r²SCAN+U gives ScFeMgO₄ in Imma, #74 a net spin moment of 0.00 μ_B/atom. r2SCAN gives Sc2AgGa3 in Pmm2 a net spin moment of 0.04 μ_B/atom. r2SCAN predicts that Hf2TiFe in Imm2 has a net spin moment of 0.00 μ_B/atom. r2SCAN gives cerium hexaboride (CeB₆) in Pm3̄m, #221 a net spin moment of 0.00 μ_B/atom. r2SCAN predicts that Pd₂Ni₆Fe in C2/m, #12 has a net spin moment of 0.91 μ_B/atom. r²SCAN+rVV10 predicts that Cs4CeY3S8 in R-3m has a net spin moment of 0.06 μ_B/atom. r2SCAN predicts that Fe₂Cu₂Sr₃O₅Se₂ in I4/mmm, #139 has a net spin moment of 0.00 μ_B/atom. r2SCAN predicts that CeNpSbN2 in I4mm has a net spin moment of 0.55 μ_B/atom. r2SCAN predicts that Rh₃Cr₂ in I4/mmm, #139 has a net spin moment of 0.00 μ_B/atom. r²SCAN+U predicts that VOF in Pnma has a net spin moment of 0.67 μ_B/atom. r2SCAN gives Pu₃SrBa₄O₁₂ in Im3̄m, #229 a net spin moment of 0.50 μ_B/atom. r2SCAN predicts that Sc4FePt3 in P4/mmm has a net spin moment of 0.16 μ_B/atom. r2SCAN gives PtFeV₆ in Amm2, #38 a net spin moment of 0.18 μ_B/atom. r²SCAN+rVV10 gives Tl5UTe5 in P-1 a net spin moment of 0.00 μ_B/atom. r2SCAN predicts that YCoIn4 in Pmma has a net spin moment of 0.00 μ_B/atom. r²SCAN+rVV10 predicts that Cr₄GaTe₈ in F4̄3m, #216 has a net spin moment of 0.86 μ_B/atom. r2SCAN gives HfPd5Al4 in P4/mmm a net spin moment of 0.00 μ_B/atom. r2SCAN predicts that PdRh₃Fe₂ in P4/mmm, #123 has a net spin moment of 1.71 μ_B/atom. r2SCAN predicts that CrWB in Pmma, #51 has a net spin moment of 0.14 μ_B/atom. r2SCAN predicts that IrTi₂Hf in Immm, #71 has a net spin moment of 0.00 μ_B/atom. r2SCAN gives Os₂GdCP in Cmcm, #63 a net spin moment of 0.00 μ_B/atom. r2SCAN predicts that Ba5La in Cm has a net spin moment of 0.14 μ_B/atom. r2SCAN predicts that Zr3Ni5 in P4/mmm has a net spin moment of 0.00 μ_B/atom. r2SCAN predicts that CoV₂Ti in Immm, #71 has a net spin moment of 0.15 μ_B/atom.